Computed values

formula	case	method	remark	EA [eV]
SnAs₂Se₄	2D form	HSE06	doubtful: the step to a band edge, which was taken from another method's bands, may not hold here	5.08
YInTe₂Cl₂	2D form, +4.8% biaxial strain in its plane	PBEsol	doubtful	4.16
CdPb3O4	sheet, +0.8% biaxial strain in its plane	rev-vdW-DF2	doubtful	2.89
indium gallium selenide In₂GaSe₃	2D form, +1% uniaxial strain along a shortest lattice vector, other dimensions held	WC	-	4.09
HfSn3Se6S2	sheet, +0.75% biaxial strain in its plane	PBEsol	-	5.87
tungsten telluride WTe₂	2D form	HSE06@PBE	-	3.31
BP	sheet	PBEsol	-	4.30
tungsten oxide WO₂	2D form	HSE06	-	5.06
HfSSe	2D form, +2.4% biaxial strain in its plane	LDA	-	5.33
BiSbTe₃	2D form	r²SCAN+D4	doubtful	4.32
magnesium oxide MgO	2D form	PBE	-	1.99
ScSbTe3	sheet	PBEsol	-	4.87
Sb₆STe₈	2D form, +0.8% biaxial strain in its plane	AM05	-	4.45
Sb2Te3	sheet	PBE+SOC	-	4.61
ordered Bi₂Te₁.₅Se₁.₅	2D form, +0.75% biaxial strain in its plane	PBE	-	4.88
ordered CrI₀.₅Br₂.₅	2D form, -2% biaxial strain in its plane	PBEsol	doubtful	4.58
bismuth selenide Bi₂Se₃	2D form	HSE06@PBE	-	4.91
La₂O₂Bi₂Se₃S	2D form	LDA	doubtful	4.71
ordered Mo₀.₇₅W₀.₂₅S₂	2D form, +1.6% biaxial strain in its plane	LDA	-	4.52
ordered MoSe₀.₅Te₁.₅	2D form, -1% uniaxial strain along a shortest lattice vector	PBEsol	doubtful	3.96
cadmium iodide CdI₂	2D form	rSCAN	-	3.82
Ge2S3Se	sheet	HSE06	doubtful: the step to a band edge, which was taken from another method's bands, may not hold here	5.37
potassium bismuth chloride KBiCl₄	2D form	RPBE+D3	-	4.50
ZrPtSe₂Te₂	2D form	r2SCAN	doubtful	4.59